the gas-phase reaction ZnMe(OEt) → ZnHMe + MeCHO by transition-state theory on ωB97M-V//PBE0-D3(BJ) (remark: not checked against measurements) → log10 of the HPL rate constant k∞ in s⁻¹ at 200 °C -2.6, log10 of the HPL rate constant k∞ in s⁻¹ at 300 °C 0.3, log10 of the HPL rate constant k∞ in s⁻¹ at 400 °C 2.3
α-quartz SiO2(10-10) with 7.6 vicinal silanols per nm², after adsorbing 4.6 HF per nm², 1.31 nm² supercell by r2SCAN+rVV10 → vacuum-level shift ΔE_vac from the unmodified surface, with the slab-interior potential as reference 0.23 eV
Ag_Al substitution at the Σ5 (310)[001] STGB in Cu3Au-type Al₃Sc, solute coverage 0.95 atoms/nm² by PBEsol (remark: not checked against measurements) → energy of segregation from the same kind of site in bulk Al₃Sc to the most stable site (negative if bound) -0.51 eV
F diffusion along the Σ11 (332)[1-10] symmetric tilt grain boundary in bcc W by RPBE (remark: the same calculation in r2SCAN missed its lab check) → [11̄0] diffusion activation energy, migration plus any defect formation 2.39 eV, [113̄] diffusion activation energy, migration plus any defect formation 0.93 eV, activation energy in the easiest direction minus the bulk value -0.21 eV, activation energy of the triple product sδD_gb minus that of bulk diffusion (easiest direction) -2.92 eV
wurtzite CdS (P63mc) with In on 6.25% of the Cd sites (1.2×10²¹ cm⁻³), periodic array of neutral dopants, at the undoped r2SCAN+rVV10 lattice, no spin-orbit coupling by LAK on r2SCAN geometries (remark: not checked against measurements) → spectral weight of the unfolded band at the Fermi surface 67 %, relative In weight in the band's Fermi-surface states 26 %, fraction of the band on the replaced host atom prior to doping, at the Fermi surface 3.0 %
baddeleyite-type HfO₂, F(O)-Sn(Hf), charge 0, spin 1/2, on the O site with 3 Hf at a mean 2.08 Å, about C1 symmetry, nucleus: F with 2 Hf at 2.08 to 2.21 Å and 1 Sn at 2.34 Å, part of the defect, 2.34 Å from the atom with the most spin by HSE06 (remark: this charge is never the stable one; in a test radical the isotropic part was over 25% off the all-electron value) → ¹⁹F isotropic hfc constant 523 MHz, ¹⁹F dipolar hyperfine coupling T (A∥ = A_iso + 2T) 56.8 MHz
adsorbate-free Co (0001) facet, surface Co atom (bonded to 9 Co, and to 2 C and Ru of the adsorbate; 0.1 Å above the adsorbate-free surface's top heavy atom) beside intact adsorbed tricarbonyl(1,3-cyclohexadiene)ruthenium, at a coverage of 1.19/nm² by r2SCAN ΔSCF on r2SCAN+rVV10 geometries (remark: its lab check passed, but had no case like this; its calibration, in a metal, may not carry over; about the mean of a spin-split line) → binding energy of the Co 2p3/2 photoemission line (zero at the Fermi level, calibrated using one measured line) 778.32 eV
reaction Ir(CH2CHCHCH2)(Cp)* → Ir(CH2CHCCH2)(Cp)* + H* on Ir(211) precovered with 5.5 H per nm², supercell area of 1.82 nm² by optB88-vdW//rev-vdW-DF2 (remark: the same calculation in rev-vdW-DF2 missed its lab check on clean surfaces' barriers; the clean surface was searched harder than the layer; it binds differently on the clean surface) → transition-state energy relative to that on the clean surface, both referenced to the gas phase 1.67 eV
the reaction H2* → 2 H* on Al/Co-terminated CoAl(110) precovered with 7.7 CH3 per nm², 0.91 nm² cell by optB88-vdW//rev-vdW-DF2 (remark: the same calculation in rev-vdW-DF2 missed its lab check on clean surfaces' barriers; it may split as it lands) → E_TS − E_IS, with the adsorbed reactant as initial state 1.29 eV
S at the Ru(0001)/N-terminated WC-type TaN(0001) coincidence interface, optimal segregation site, A = 1.01 nm² per solute, coincidence lattice of 16:13 surface meshes, azimuthal rotation 13.9°, TaN strained by 2.2% and 2.2% by r2SCAN (remark: an idealized interface, with no sites tried inside the TaN) → r_min(S–Ru) measured from the solute 2.25 Å, r_min(S–N) measured from the solute 2.79 Å, q_Bader of the S solute -0.44 e, site volume of the S solute from Voronoi tessellation 13.4 Å^3
amorphous ternary oxide containing indium and gallium in a mole ratio of 3 to 1, In atom (bonded to 6 O; 3.72 Å from the defect) at an O vacancy holding one H (charge +1; as H on metal; the missing O was bonded to 3 In and 1 Ga; nearest metals Ga at 2.0 Å, In at 2.1 Å, In at 2.2 Å, In at 2.4 Å and In at 3.6 Å) by HSE06 on r2SCAN geometries (remark: such values missed their lab check, which had only other elements; a learned potential made the glass) → ¹¹⁵In quadrupole coupling C_Q (eQV_zz/h) 259 MHz
4H-SiC, Ru(Si), 4H polytype, charge -1, spin 1/2, on the hexagonal site of Si, about Cs symmetry, nucleus: Si with 4 C at 1.87 to 1.90 Å, 3.09 Å from the atom with the most spin, mean of 2 alike by PBEsol on HSE06 geometries → spin density integrated over the atom's Voronoi cell 0.009 electrons
In on Al's site near the interface of Al2O3 on As-terminated In0.5Ga0.5As(001), in amorphous Al₂O₃, 0.4 Å from interface 1, where the upper (001) face of In₀.₅Ga₀.₅As, terminated by As, meets Al₂O₃, with 4 bonds to O by HSE06 (remark: one site in one model; a metastable level; includes a wider rearrangement of the stack; not converged with the cell's size; this method missed its lab check; includes rebonding) → vertical transition level relative to the valence band maximum of In₀.₅Ga₀.₅As, q = -1 → -2 0.61 eV, structural relaxation energy after vertical charging, q = -1 to q = -2 0.48 eV, vertical transition level relative to the valence band maximum of In₀.₅Ga₀.₅As, q = -2 → -1 -0.22 eV, structural relaxation energy after vertical charging, q = -2 to q = -1 0.35 eV, ΔQ (-1/-2) 5.4 amu^½ Å
monoclinic ZrO₂ (P2₁/c), Ca(Zr)-v(O), charge +1, spin 1/2, on the O site with 3 Zr at a mean 2.09 Å, about C1 symmetry, nucleus: O with 3 Zr at 2.03 to 2.17 Å, 2.96 Å from the atom with the most spin by DD-PBE0 on HSE06 geometries (remark: this charge is never the stable one) → ¹⁷O isotropic hyperfine coupling constant -2.71 MHz, axial component of the ¹⁷O hyperfine tensor, (A∥ − A_iso)/2 -3.90 MHz, ¹⁷O quadrupole coupling constant -0.87 MHz, spin density integrated over the atom's Voronoi cell 0.021 electrons
N vacancy near the interface of SiO₂ on the polar faces of GaN, depth 5.9 Å in the GaN, N-polar (0001̄) face against SiO₂, interface 2 by HISS (remark: one site in one model; a metastable level in HSE06; an unsure charge correction; the same calculation in HSE06 missed its lab check) → defect transition level (+3/+2) above E_V of GaN 1.20 eV
NbSi₂ (P6₂22), Zn interstitial migration by RPBE on r2SCAN geometries (remark: not checked against measurements) → energy barrier for migration parallel to [100] 0.65 eV, E_m (3D) 0.97 eV, dissolution energy of Zn at the rate-limiting saddle point (reference: bulk zinc) 4.06 eV
amorphous In-Ga-Zn oxide (In:Ga:Zn = 1:3:2), O atom (bonded to 1 In and 2 Ga at 1.87 to 2.18 Å), defect-free, quenched sample 8 by HSE06 on r2SCAN geometries (remark: such values missed their lab check; a learned potential made the glass) → ¹⁷O quadrupole coupling constant (C_Q) 4.30 MHz
lone rhenium atom on a free-standing one-layer 1T-ZrS₂ membrane with one missing S atom in the top face by r2SCAN+rVV10 (remark: this method missed its lab check) → −ΔE_ads at the most stable site, relative to the free atom 5.21 eV, relative energy of the permeation transition state (reference: isolated atom) -3.05 eV, lowest-energy-site energy with respect to bulk rhenium 2.75 eV, formation energy of the pass-through transition state, referenced to bulk Re 4.91 eV, most favourable site energy, adatom on the perfect sheet taken as zero -0.85 eV, energy relative to an adatom on the pristine sheet at the transition state for passing through 1.31 eV
rutile TiO₂, clean (110) surface, ordered monolayer of the thiol C7H8S (R-SH → RS* + H*, R = benzyl, H* on a surface anion) by BEEF-vdW on rev-vdW-DF2 geometries (remark: not checked against measurements; sensitive to the slab's thickness; a small difference, which magnifies errors; at one density or more, protons moved, so the layer isn't quite the equation's product) → energy change per molecule added on taking the packing density from 2.61 to 3.49 per nm² (negative if energy is released) -1.3 eV
amorphous In-Ga-Zn-O (In:Ga:Zn = 2:1:3), O atom (neighbours Zn at 1.86 Å (which has 4 O), Ga at 2.01 Å (5 O), Zn at 2.02 Å (4 O), Zn at 2.36 Å (4 O); 2.51 Å from the defect) at interstitial H (charge -1; as H on metal; nearest metals Zn at 1.6 Å, Zn at 1.7 Å, Zn at 2.8 Å, Zn at 2.8 Å and Ga at 3.0 Å) by r2SCAN ΔSCF (remark: not checked against measurements; a learned potential made the glass; usually not the lowest form at this charge; without the cell's charged background, about 0.2 eV higher per unit of positive charge) → O 1s XPS binding energy shift vs. the mean over O atoms in the defect-free film -0.27 eV
bare (101̄0) surface of AlN, ordered monolayer of the amine C4H11N (R-NH2 → RNH2*, R = butyl), 3.24 molecules/nm², 1 per cell by r2SCAN+rVV10 on rev-vdW-DF2 geometries (remark: not checked against measurements; protons moved, so the layer isn't quite the equation's product) → per-molecule reaction energy ΔE_r (from the uncoated surface and gaseous reactant, ΔE_r < 0 favorable) -2.94 eV
zircon (ZrSiO₄), v(O)-Hᵢ, charge -2, spin 1/2, about C1 symmetry, nucleus: Zr with 1 H at 2.02 Å and 7 O at 2.11 to 2.33 Å, 3.15 Å from the atom with the most spin by PBEsol on HSE06 geometries (remark: hardly checked against measurements for such a metal; the orbital term is left out, and may be large; the isotropic part lacks core polarization) → anisotropic component (A∥ − A_iso)/2 of the ⁹¹Zr hyperfine tensor -10.3 MHz
bare Rh(111), band of the Rh-N stretch of NH2 bonded to N and Rh (mixed with the skeletal bend at NH bonded to N and two Rh; one mode per cell) at the reacting site after the step N2H4 → NHNH2* + H* (N2H4 dissociates at a bond to H), 1.0 nm² cell by rev-vdW-DF2 (remark: not checked against measurements; the product may have lower forms) → integrated IR absorption intensity per cell, polarised along the surface normal 0.2 km/mol
amorphous Al₂O₃/amorphous InGaZn₄O₇ heterostructure, O atom (bonded to 3 Al at 1.73 to 1.89 Å; 3.0 Å from the defect's centre; 3.8 Å into the amorphous Al2O3 from the interface) at an O vacancy with 2 N in place of 2 O beside it (charge +3; spin moment 1 μB; 0.8 Å into the amorphous Al2O3 from the interface) in a stack by HSE06 ΔSCF (remark: atoms' shifts narrowly missed their lab check; one small model of the interface; the mean of any spin-split line; includes a wider rearrangement of the stack; atoms move off their sites) → O 1s core-level shift relative to the same atom in the defect-free structure 1.52 eV